Task: estimate the PBEsol result for the open step (edge ∥ [112̄]) on the (111) surface (Ti termination) of TiN (titanium mononitride) in Fm3̄m (unreconstructed, step height one layer, (7 11 9) vicinal with 13.4 Å terraces, runner-up edge termination by PBEsol energy (chemical potentials midway between pure-element limits), minimum-coordination atom Ti with 2 neighbours, stoichiometric step).
Answer: reduction in step energy per period due to relaxation 370 meV, number of extra broken bonds per step period relative to the terraces (2.53 Å cutoff) 2, repeat distance along the step 5.16 angstrom and step height h 2.43 angstrom

Task: estimate the PBEsol result for the ledge along [11̄1] on the (110)-oriented surface of WSi₂ (tungsten disilicide) (C11b phase, 13.7 Å terraces on the (4 3 1̄) vicinal, unreconstructed step one layer high, edge termination lowest in energy in PBEsol at mid μ, least-coordinated Si is 5-fold coordinated, stoichiometric).
Answer: reduction in step energy per period due to relaxation 92 meV, number of extra broken bonds per step period relative to the terraces (3.13 Å cutoff) 4, repeat distance along the step 4.52 angstrom and step height h 2.27 angstrom